We ran r2SCAN on monoclinic AgCu<sub>3</sub> [C2/m] and found that its plasma frequency is 7.75 eV, its rms Fermi velocity is 10.5 ×10⁵ m/s, its resistivity times mean free path is 8.90 ×10⁻¹⁶ Ω m², its lowest plasma frequency is 7.49 eV, its highest plasma frequency is 7.92 eV and its resistivity times mean free path along best axis is 8.32 ×10⁻¹⁶ Ω m².
We ran r2SCAN+rVV10 on triclinic C<sub>24</sub>H<sub>26</sub>Cl<sub>2</sub>CoN<sub>4</sub>O<sub>16</sub> [P-1] and found that its mean Bader basin volume (N) is 9.3 Å³, its mean Bader basin volume (H) is 5.0 Å³, its mean Bader basin volume (Co) is 9.1 Å³, its mean Bader basin volume (C) is 10.0 Å³, its mean Bader basin volume (O) is 16.2 Å³ and its mean Bader basin volume (Cl) is 5.5 Å³.
We ran r2SCAN on hexagonal Mn<sub>3</sub>Ti<sub>3</sub>Ge<sub>2</sub>Si [P-62m] and found that its plasma frequency is 2.09 eV, its rms Fermi velocity is 2.42 ×10⁵ m/s, its resistivity times mean free path is 31.5 ×10⁻¹⁶ Ω m², its lowest plasma frequency is 1.40 eV, its highest plasma frequency is 3.02 eV and its resistivity times mean free path along best axis is 16.4 ×10⁻¹⁶ Ω m².
We ran r2SCAN on Mg7Zr [I4/mmm] and found that its mean Bader charge (Mg) is 0.48 e and its mean Bader charge (Zr) is -3.35 e.
When β-U<sub>2</sub>N<sub>3</sub> is calculated with r2SCAN, the magnetic moment is 0.60 μB per atom.
We ran r2SCAN on tetragonal Ir<sub>4</sub>RhNi [P4/mmm] and found that its reflectance (450 nm) is 74 %, its reflectance (550 nm) is 76 %, its reflectance (633 nm) is 77 % and its reflectance (650 nm) is 77 %.
We ran r2SCAN on tetragonal Ga<sub>4</sub>AgCu<sub>3</sub>La<sub>2</sub> [P-4m2] and found that its absorption of a small sphere in water (400 to 700 nm) is 24 μm²/μm³ and its absorption of a small sphere in water (700 to 1350 nm) is 5.3 μm²/μm³.
When tetragonal SnLaOSe<sub>2</sub> [P4/nmm] is calculated with r2SCAN+rVV10, the nearest neighbours (La–O) is 2.37 Å and the nearest neighbours (Sn–Se) is 2.54 Å.
When LiLaGeO4 [Pbcn] is calculated with HSE06, the calculated band gap is 6.22 eV.
We ran r2SCAN+rVV10 on monoclinic Pb<sub>2</sub>Tl<sub>3</sub>SbS<sub>6</sub> [C2/m] and found that its distance to the next valence band is 0.20 eV.
We ran r2SCAN+rVV10 on rhombohedral Mg<sub>3</sub>SrCl<sub>8</sub> [R-3m] and found that its formation energy is -2.36 eV per atom.
When tetragonal IrRuYB<sub>2</sub> [I-4m2] is calculated with r2SCAN, the elastic constant (C11) is 350 GPa, the elastic constant (C12) is 106 GPa, the elastic constant (C13) is 43.9 GPa, the elastic constant (C33) is 183 GPa, the elastic constant (C44) is 48.3 GPa and the elastic constant (C66) is 175 GPa.
When monoclinic Fe<sub>3</sub>CrAs<sub>4</sub> [Pm] is calculated with r2SCAN, the elastic constant (C46) is 3.2 GPa.
We ran r2SCAN on the 193Ir Mössbauer spectrum of hexagonal Ir<sub>6</sub>FeCr [P-6m2] and found that its mean isomer shift against Ir metal is 0.45 mm/s.
When orthorhombic W<sub>3</sub>V<sub>2</sub>Ta<sub>3</sub> [Immm] is calculated with r2SCAN, the field gradient Vzz (V) is -1.38 ×10²¹ V/m², the field gradient's asymmetry (V) is 0.78, the quadrupole coupling size (V) is 1.74 MHz and the highest NQR line (V) is 0.349 MHz.
When Fe4PdPt15 [P4/mmm] is calculated with r2SCAN, the nearest neighbours (Fe–Pt) is 2.69 Å, the nearest neighbours (Pt–Pt) is 2.72 Å and the nearest neighbours (Pd–Pt) is 2.76 Å.
When monoclinic Y<sub>3</sub>Te<sub>2</sub>Se [C2/m] is calculated with r2SCAN+rVV10, the interband ε2 (0.5 eV) is 68, the interband ε2 (0.75 eV) is 27, the interband ε2 (1 eV) is 22, the interband ε2 (1.25 eV) is 24, the interband ε2 (1.5 eV) is 12 and the interband ε2 (2 eV) is 5.1.
We ran r2SCAN+rVV10 on tetragonal InBa<sub>4</sub>Te<sub>5</sub> [I4] and found that its elastic constant (C16) is -8.6 GPa.
When orthorhombic SnAu<sub>2</sub>Sr [Pnma] is calculated with r2SCAN, the states at the Fermi level per eV per atom of its element (Sr 4d) is 0.32, the states at the Fermi level per eV per atom of its element (Au 5d) is 0.060, the states at the Fermi level per eV per atom of its element (Sn 5s) is 0.052 and the states at the Fermi level per eV per atom of its element (Sn 5p) is 0.47.
When tetragonal ZrScLa<sub>2</sub>O [P4/mmm] is calculated with r2SCAN, the log moment slope with log volume is 2.68 and the hydrostatic bulk modulus is 63.1 GPa.
We ran HSE06 on rhombohedral ScZnTe [R-3m] and found that its calculated band gap with spin-orbit coupling is 0.00 eV.
When monoclinic NaAlSe<sub>2</sub>O<sub>8</sub> [C2/m] is calculated with r2SCAN, the quadrupole coupling size (Al) is 3.33 MHz, the highest NQR line (Al) is 0.949 MHz, the field gradient Vzz (Se) is -6.72 ×10²¹ V/m² and the field gradient's asymmetry (Se) is 0.37.
We ran r2SCAN+U+rVV10 on α-CrF<sub>4</sub> and found that its electron density of states mass is 48 m_e, its effective density of conduction states at 300 K is 8.3e+21 per cm³, its distance to the next conduction band of its spin is 0.00 eV, its hole mass is 26 m_e, its hole density of states mass is 21 m_e and its effective density of valence states at 300 K is 2.5e+21 per cm³.
When orthorhombic MnNb<sub>3</sub> [Cmcm] is calculated with r2SCAN, the shear modulus is 52.2 GPa, the Young's modulus is 139 GPa, the Poisson ratio is 0.33, the density is 8.25 g/cm³, the hydrostatic bulk modulus is 136 GPa and the universal anisotropy index is 0.11.